First-principles data

RPBE run on diffusion of the interstitial C along the Σ5 (210)[001] symmetric tilt grain boundary in CsCl-type RuAl (remark: not checked against measurements) finished: segregation energy of the defect from the RuAl lattice interior (negative = trapped at the boundary) = -0.63 eV